Computed values

wurtzite GaN in P63mc, Fe on Ga's site next to In on Ga's site by HSE06 (remark: shallow levels aren't counted) => most positive stable net charge 1 e, lowest stable charge state -1 e
m-HfO$_{2}$, H–In defect pair (H$_{i}$–In$_{Hf}$) by HSE06 (remark: shallow levels aren't counted) => most positive stable net charge 1 e, lowest stable charge state -2 e
monoclinic ZrO$_{2}$ in No. 14, Sc–Ge defect pair (Sc$_{Zr}$–Ge$_{Zr}$) by HSE06 (remark: the host may rearrange around Ge_Zr–Sc_Zr(+1); shallow levels aren't counted) => most positive stable net charge 1 e
theta-Al$_{2}$O$_{3}$, N atom occupying an O lattice site (N$_{O}$) by HSE06 (remark: shallow levels aren't counted) => most positive stable net charge 3 e, lowest stable charge state -1 e